Calculated properties

PBEsol gives monoclinic Pb3SnTe3S in Cm, No. 8 an energy of mixing from Pb3SnS4 and Pb3SnTe4 in the R-3m structure of 22.48 meV/atom.